First-principles data

Ru(0001) (clean surface), surface Ru atom (bonded to 9 Ru, and to F of the adsorbate; level with the adsorbate-free surface's top heavy atom; one of 3 alike) beside reacted SF4 (split into F3S (on Ru) and F (on Ru)), θ = 0.99 nm⁻² by r2SCAN on r2SCAN+rVV10 geometries (remark: other products may be lower) → Bader charge of Ru (ground state) 0.14 e, Bader charge of Ru (with the core hole, counting its charge) -0.14 e
bare RuAl(110), surface Ru atom (bonded to 6 Al and 4 Ru, and to S of the adsorbate; 0.1 Å above the adsorbate-free surface's top heavy atom) beside reacted BuSH (split into C4H9S (on Ru) and H (on Ru)), coverage 1.00 per nm² by r2SCAN on r2SCAN+rVV10 geometries (remark: other products may be lower) → Bader charge of Ru (ground state) -1.50 e, Bader charge of Ru (with the core hole, counting its charge) -1.39 e